Calculated properties

Cu3TiO4 (C2/m, #12)
functional: r²SCAN+U
average volume per atom: 11.9 Å3/atom

inverse perovskite Rb3AuO
functional: r²SCAN
theoretical density: 4.59 g/cc
energy relative to competing phases: 18 meV atom⁻¹

InAlO3 (R-3, #148)
functional: HSE
formation energy from the elements: -2.33 eV per atom

Sc2Al5Si (P4/mmm)
functional: GGA-PBEsol
modulus of rigidity: 56 GPa
Young's modulus: 140 GPa

NiAs-type PtBi
functional: r²SCAN
total magnetic moment per atom: 0.00 Bohr magnetons per atom

Mg6Ti2TaO5N4 (P-3m1, #164)
functional: r²SCAN
bulk modulus B0: 202 GPa

InZr4N3 (P63/mmc, #194)
functional: r²SCAN
average volume per atom: 14.7 Å3/atom

MgPdF6 (R-3, #148), gap: HSE06, wavelength: 193, period: 100, width: 30, height: 150
functional: r²SCAN with the gap of HSE06, with independent particles
thin-film refractive index (n) at λ = 193 nm: 2.42
k (film, λ = 193 nm): 0.81

Bi8Ni8O23 (Pmn21, #31)
functional: r²SCAN
average volume per atom: 12.6 Å3/atom

BeTaBO5 (P21/c, #14)
functional: r²SCAN
modulus of rigidity: 111 GPa
Young's modulus: 281 GPa

Co8Ir (I4/mmm, #139)
functional: r²SCAN
bulk modulus B0: 213 GPa

AuScTe (P4/nmm, #129)
functional: r²SCAN
theoretical density: 8.98 g/cc
energy relative to competing phases: 155 meV atom⁻¹
crystal binding energy relative to isolated atoms: 4.19 eV per atom
density of states at the Fermi level: 0.15 per eV per atom